First-principles data

r2SCAN (our DFT code, on a learned potential's structure, grain ang: 14, mesh ang: 32) run on a Σ13(320) grain boundary in Mo with its roomy atom taken out and its tight atom taken out finished: segregation energy per defect = -1.85 eV, boundary energy = 3.048 J/m²
r2SCAN run on O-doped Cu Σ17(410) grain boundary (spacious substitutional site) finished: segregation energy per defect = -0.95 eV, boundary energy = 0.4 J/m², excess volume = 0.924 Å, specific resistance = 0.826 fΩ m²
LDA (VASP, on a learned potential's structure, mesh ang: 32) run on 2× supercell of a Σ27(115) Cu GB with S_Cu at the large-volume site finished: segregation energy per defect = -0.47 eV, boundary energy = 0.64 J/m²
r2SCAN (VASP, on a learned potential's structure, cutoff ev: 450, mesh ang: 32, semicore: True) run on Mo Σ3(112) with substitutional O at one expanded GB site in a cell of 2 times the boundary area finished: segregation energy per defect = -0.2 eV
r2SCAN run on Σ9(114) W GB + Cl_W (loose site) finished: segregation energy per defect = -2.55 eV, excess volume = 1.30 Å
r2SCAN (VASP, on a learned potential's structure, coarse mesh) run on (10-11) grain boundary in Ru with C at interstitial sites 1 and 3 finished: segregation energy per defect = -0.42 eV, boundary energy = -0.43 J/m²
r2SCAN run on a Σ17(410) grain boundary in Cu, second form, with its roomy atom taken out finished: segregation energy per defect = -1.57 eV, boundary energy = 0.973 J/m², excess volume = 0.306 Å, specific resistance = 0.126 fΩ m²
PET-MAD (a learned potential, grain ang: 20, relaxed ang: 14) run on Cu Σ5(210) GB with interstitial C (site 2) in a 2× supercell finished: segregation energy per defect = -0.65 eV, boundary energy = 0.62 J/m², excess volume = 0.535 Å
r2SCAN run on Σ17(410) grain boundary in Ir, second form, with S in hole 1 and N for its roomy atom, in a 2-fold cell finished: segregation energy per defect = -1.38 eV, boundary energy = 1.33 J/m², excess volume = 0.808 Å, specific resistance = 0.705 fΩ m²
r2SCAN (our DFT code, on a learned potential's structure, mesh ang: 24) run on a Σ5(210) grain boundary in Ir with S for its roomy atom finished: segregation energy per defect = -2.41 eV
r2SCAN (our DFT code, on a learned potential's structure, mesh ang: 24) run on Σ = 3 (112) boundary in tungsten with Si_W at the site of small free volume finished: segregation energy per defect = -0.29 eV, boundary energy = 0.49 J/m²
r2SCAN (our DFT code, on a learned potential's structure, coarse mesh) run on a (11-23) grain boundary in Ru, second form, with its roomy atom taken out and its tight atom taken out finished: segregation energy per defect = -1.61 eV, boundary energy = 3.566 J/m²